First-principles data

ordered RaBr$_{0.5}$Cl$_{1.5}$ [P$\bar{4}$m2]; r²SCAN with spin–orbit coupling; valence spin splitting 2 meV; valence spin splitting coefficient α 0.08 eV Å; conduction spin splitting 0.00 meV
BaTeO$_3$ [P2$_1$/c]; r²SCAN with spin–orbit coupling; valence spin splitting 0.00 meV; valence spin splitting coefficient α 0.00 eV Å; conduction spin splitting 0.00 meV; conduction spin splitting coefficient α 0.00 eV Å
GaC$_4$N$_2$H$_4$I$_3$ [P$\bar{1}$]; r²SCAN with spin–orbit coupling; valence spin splitting 0.00 meV; valence spin splitting coefficient α 0.00 eV Å; conduction spin splitting 0.00 meV; conduction spin splitting coefficient α 0.00 eV Å
Ba2MgBi2 [Cmc21]; r²SCAN with spin–orbit coupling; valence spin splitting 21 meV; valence spin splitting coefficient α 0.74 eV Å; conduction spin splitting 18 meV; conduction spin splitting coefficient α 0.69 eV Å
CsRbKH3 [P21/m]; r²SCAN with spin–orbit coupling; valence spin splitting 0.00 meV; valence spin splitting coefficient α 0.00 eV Å; conduction spin splitting 0.00 meV; conduction spin splitting coefficient α 0.00 eV Å
K$_2$UGeO$_6$ [P4$_2$/m]; r²SCAN with spin–orbit coupling; valence spin splitting 0.00 meV; valence spin splitting coefficient α 0.00 eV Å; conduction spin splitting 0.00 meV; conduction spin splitting coefficient α 0.00 eV Å
PbSe [Cm]; r²SCAN with spin–orbit coupling; valence spin splitting 32 meV; conduction spin splitting 150 meV; conduction spin splitting coefficient α 2.0 eV Å
PtF$_4$ [P2$_1$2$_1$2$_1$]; r²SCAN with spin–orbit coupling; valence spin splitting 57 meV; valence spin splitting coefficient α 0.20 eV Å; conduction spin splitting 9 meV; conduction spin splitting coefficient α 0.09 eV Å
BaYInO$_4$ [P2$_1$/c]; r²SCAN with spin–orbit coupling; valence spin splitting 0.00 meV; valence spin splitting coefficient α 0.00 eV Å; conduction spin splitting 0.00 meV; conduction spin splitting coefficient α 0.00 eV Å
C$_6$H$_9$Br$_2$IN$_2$ [P$\bar{1}$]; r²SCAN with spin–orbit coupling; valence spin splitting 0.00 meV; valence spin splitting coefficient α 0.00 eV Å; conduction spin splitting 0.00 meV; conduction spin splitting coefficient α 0.00 eV Å
cubic perovskite RbHgF$_3$ [Pm$\bar{3}$m]; r²SCAN with spin–orbit coupling; valence spin splitting 0.00 meV; valence spin splitting coefficient α 0.00 eV Å; conduction spin splitting 0.00 meV; conduction spin splitting coefficient α 0.00 eV Å
Li$_5$TcO$_6$ [C2/m]; r²SCAN with spin–orbit coupling; valence spin splitting 0.00 meV; valence spin splitting coefficient α 0.00 eV Å; conduction spin splitting 0.00 meV; conduction spin splitting coefficient α 0.00 eV Å